{"compound": "aqueous [RuO(C3H2O4)(H2O)3]", "system": "octahedral, triplet, ligand bound by 2 carboxyl O; ligand, in any protonation state: malonate", "method": "B3LYP-D4/C-PCM with no outer waters", "length of the O–H bond to the most positive H atom [Å]": 0.973, "ZPE [kJ mol⁻¹]": 351.7, "coordination number of the Ru center": 6}
{"compound": "aqueous-phase [Pb(C₂H₇O₇P₂)(H₂O)₄]+", "system": "distorted pentagonal pyramidal, singlet, ligand bound by 2 phosphoryl O, protonated at alcohol O and phosphoryl O ×3; ligand, in any protonation state: 1-hydroxyethane-1,1-diphosphonate", "method": "B3LYP-D4/C-PCM with no outer waters", "length of the O–H bond to the most positive H atom [Å]": 0.974, "ZPE [kJ mol⁻¹]": 563.5, "coordination number of the Pb center": 6}
{"compound": "aqueous-phase [Cu(C₆H₅N₃)₂(H₂O)]+", "system": "T-shaped, singlet, ligand bound by 2 ring N, protonated at ring N ×2; ligand, in any protonation state: benzotriazole", "method": "B3LYP-D4/C-PCM with no outer waters", "length of the O–H bond to the most positive H atom [Å]": 0.970, "ZPE [kJ mol⁻¹]": 632.3, "coordination number of the Cu center": 3}
{"compound": "[Hg(CH₂N₅)₂(H₂O)₂] in water", "system": "distorted seesaw, singlet, ligand bound by 2 ring N; ligand, in any protonation state: 5-aminotetrazolate", "method": "B3LYP-D4/C-PCM with no outer waters", "length of the O–H bond to the most positive H atom [Å]": 0.970, "ZPE [kJ mol⁻¹]": 403.7, "coordination number of the Hg center": 4}
{"compound": "[WO(C₆H₄O₂)(C₆H₅O₂)₂] in water", "system": "distorted octahedral, singlet, ligand bound by 4 phenolic O and 1 phenolic OH, protonated at coordinated phenolic O and phenolic O; ligand, in any protonation state: catecholate", "method": "B3LYP-D4/C-PCM with no outer waters", "length of the O–H bond to the most positive H atom [Å]": 0.972, "ZPE [kJ mol⁻¹]": 758.3, "coordination number of the W center": 6}
{"compound": "[ZnBr₂(H₂O)₂] in water", "system": "tetrahedral, singlet", "method": "B3LYP-D4/C-PCM with no outer waters", "length of the O–H bond to the most positive H atom [Å]": 0.973, "ZPE [kJ mol⁻¹]": 132.5, "coordination number of the Zn center": 4}
{"compound": "aqueous [WF4(OH)(H2O)]⁻", "system": "octahedral, triplet", "method": "B3LYP-D4/C-PCM with no outer waters", "length of the O–H bond to the most positive H atom [Å]": 0.973, "ZPE [kJ mol⁻¹]": 117.9, "coordination number of the W center": 6}
{"compound": "Cu(C₆H₅N₃)₂(H₂O)₄²⁺ (aq)", "system": "octahedral, doublet, ligand bound by 2 ring N, protonated at ring N ×2; ligand, in any protonation state: benzotriazole", "method": "B3LYP-D4/C-PCM with no outer waters", "length of the O–H bond to the most positive H atom [Å]": 0.972, "ZPE [kJ mol⁻¹]": 829.0, "coordination number of the Cu center": 6}